{"compound": "monoclinic cerium tetrabromide (CeBr4)", "space_group": "P2/c", "method": "r2SCAN+rVV10", "mean Bader basin volume (Ce) [Å³]": 19.0, "mean Bader basin volume (Br) [Å³]": 38.9}
{"compound": "triclinic BaAu6Ga2Ge2", "space_group": "P-1", "method": "r²SCAN", "width of hyperbolic range [eV]": 0.00, "mean interband ε2 from 800 to 2500 nm": 37}
{"compound": "monoclinic BaPt2SbAs", "space_group": "P21/m", "method": "r²SCAN", "mean Bader basin volume (Ba) [Å³]": 24.4, "mean Bader basin volume (Pt) [Å³]": 23.6, "mean Bader basin volume (Sb) [Å³]": 23.3, "mean Bader basin volume (As) [Å³]": 19.0}
{"compound": "triclinic Bi2MnPd3O8", "space_group": "P-1", "method": "r2SCAN+U", "states at the Fermi level per eV per atom of its element (Bi 6s)": 0.019, "states at the Fermi level per eV per atom of its element (Bi 6p)": 0.033, "states at the Fermi level per eV per atom of its element (Mn 3d)": 0.88, "states at the Fermi level per eV per atom of its element (Pd 4d)": 0.35, "states at the Fermi level per eV per atom of its element (O 2p)": 0.17}
{"compound": "monoclinic Ba3CuRu2O9", "space_group": "C2/m", "method": "r2SCAN+U", "energy of formation [eV/atom]": -2.1}
{"compound": "triclinic HgOsCl5", "space_group": "P-1", "method": "r2SCAN+rVV10", "magnetisation [T]": 0.020, "spin polarisation at Fermi level [%]": -66}
{"compound": "RbGdNiO3", "space_group": "Cmcm", "method": "r2SCAN+U", "volume [Å³/atom]": 17}
{"compound": "Co3CrO8", "space_group": "Cc", "method": "r2SCAN+U", "electrons per atom (filled shells, Co 3d)": 6.9, "band centre from the valence band top (filled shells, Co 3d) [eV]": -3.70, "electrons per atom (filled shells, Cr 3d)": 3.9, "band centre from the valence band top (filled shells, Cr 3d) [eV]": -3.09, "electrons per atom (filled shells, O 2p)": 4.8, "band centre from the valence band top (filled shells, O 2p) [eV]": -3.40}
{"compound": "orthorhombic RbAuUSeS2", "space_group": "Cmcm", "method": "r2SCAN+rVV10", "field gradient Vzz (Rb) [×10²¹ V/m²]": -2.51, "field gradient's asymmetry (Rb)": 0.48, "quadrupole coupling size (Rb) [MHz]": 8.12, "highest NQR line (Rb) [MHz]": 4.21, "field gradient Vzz (Se) [×10²¹ V/m²]": -9.62, "field gradient's asymmetry (Se)": 0.50}
{"compound": "BiSnSe", "space_group": "R3m", "method": "r2SCAN+rVV10", "interband ε2 (3 eV)": 22, "interband ε2 (5 eV)": 6.3}
{"compound": "orthorhombic CaLaNiPd", "space_group": "Amm2", "method": "r²SCAN", "interband ε2 (0.5 eV)": 47, "interband ε2 (0.75 eV)": 31, "interband ε2 (1 eV)": 28, "interband ε2 (1.25 eV)": 24, "interband ε2 (1.5 eV)": 20, "interband ε2 (2 eV)": 17}
{"compound": "triclinic C4H6Cl2N2OV", "space_group": "P-1", "method": "r2SCAN+rVV10", "nearest neighbours (C–H) [Å]": 1.09, "nearest neighbours (C–N) [Å]": 1.15, "nearest neighbours (V–O) [Å]": 1.58, "nearest neighbours (V–Cl) [Å]": 2.34}
{"compound": "orthorhombic CsMgTiF6", "space_group": "Imma", "method": "r2SCAN+U", "field gradient Vzz (Cs) [×10²¹ V/m²]": -1.45, "field gradient's asymmetry (Cs)": 0.33, "quadrupole coupling size (Cs) [MHz]": 0.120, "highest NQR line (Cs) [MHz]": 0.025, "field gradient Vzz (Mg) [×10²¹ V/m²]": -1.37, "field gradient's asymmetry (Mg)": 0.04}
{"compound": "AgZrGe2O7", "space_group": "C2", "method": "r²SCAN", "electrons per atom (filled shells, Ag 4d)": 9.4, "band centre from the valence band top (filled shells, Ag 4d) [eV]": -2.44, "electrons per atom (filled shells, Zr 4d)": 1.7, "band centre from the valence band top (filled shells, Zr 4d) [eV]": -3.49, "electrons per atom (filled shells, Ge 4s)": 0.5, "band centre from the valence band top (filled shells, Ge 4s) [eV]": -7.42}
{"compound": "orthorhombic Rb2SnP2", "space_group": "Ibam", "method": "r2SCAN+rVV10", "field gradient Vzz (Rb) [×10²¹ V/m²]": 4.77, "field gradient's asymmetry (Rb)": 0.86, "quadrupole coupling size (Rb) [MHz]": 15.4, "highest NQR line (Rb) [MHz]": 8.61, "field gradient Vzz (Sn) [×10²¹ V/m²]": -1.78, "field gradient's asymmetry (Sn)": 0.05}
{"compound": "orthorhombic La2MgN", "space_group": "Imma", "method": "r2SCAN+rVV10", "mean Bader charge (La) [e]": 1.27, "mean Bader charge (Mg) [e]": -0.74, "mean Bader charge (N) [e]": -1.80}
{"compound": "monoclinic FePO4·2H2O", "space_group": "P21/c", "method": "r2SCAN+U shifted to the HSE06 gap", "onset of direct absorption at 1 per μm [eV]": 4.10, "calculated onset above band gap [eV]": 0.03, "onset of direct absorption at 10 per μm [eV]": 4.24, "direct absorption at 589 nm [per μm]": 0.00, "efficiency of an ideal solar cell 0.5 μm thick by direct absorption [%]": 0.0}
{"compound": "monoclinic Cm(NO3)(SO4)·3H2O", "space_group": "P21/m", "method": "HSE06", "calculated band gap [eV]": 5.1}
{"compound": "monoclinic Nb4C3N", "space_group": "P2/c", "method": "r²SCAN", "permittivity at 633 nm (ε1)": -13, "permittivity at 633 nm (ε2)": 14}
{"compound": "trigonal Ag7Au3Sb", "space_group": "P3m1", "method": "r²SCAN", "reflectance (450 nm) [%]": 58, "reflectance (550 nm) [%]": 67, "reflectance (633 nm) [%]": 76, "reflectance (650 nm) [%]": 77}
{"compound": "CoIrSb2", "space_group": "P-3m1", "method": "r²SCAN", "interband ε2 (3 eV)": 11, "interband ε2 (5 eV)": 12}
{"compound": "NiAl6Ge2", "space_group": "P-62m", "method": "r²SCAN", "plasma frequency [eV]": 5.58, "rms Fermi velocity [×10⁵ m/s]": 6.99, "resistivity times mean free path [×10⁻¹⁶ Ω m²]": 12.5, "lowest plasma frequency [eV]": 4.86, "highest plasma frequency [eV]": 6.80, "resistivity times mean free path along best axis [×10⁻¹⁶ Ω m²]": 9.51}
{"compound": "tetragonal BaCaZn2", "space_group": "P4/mmm", "method": "r²SCAN", "resistivity times mean free path along worst axis [×10⁻¹⁶ Ω m²]": 17.3}
{"compound": "cubic aluminum (Al)", "space_group": "Pm-3n", "method": "r²SCAN", "nearest neighbours (Al–Al) [Å]": 2.54}